Computed values

rev-vdW-DF2 run on Ru(0001) with no preadsorbed species, band of the C-H stretch of CH3 bonded to N (the 3rd highest in wavenumber of 3 such; one mode per cell) at the reacting site after the step SiMe3* → SiMe2* + Me* (earlier: SiMe3(NMe2) dissociates at its bond to NMe2), 1.0 nm² cell (remark: such values missed their lab check in r2SCAN+rVV10; the product may have lower forms) finished: band position (harmonic approximation) = 2703 cm⁻¹
HSE06 on r2SCAN+rVV10 geometries run on van der Waals heterostructure of monolayer SnSe2 on polar monolayer In2Te3 (α-In2Se3 structure), 2×2 on √3×√3 cells, rotated by 30°, the polar layer strained to fit, the polar layer's dipole away from SnSe2, which lies on its sixfold side (remark: not checked against measurements) finished: calculated band gap Eg = 1.04 eV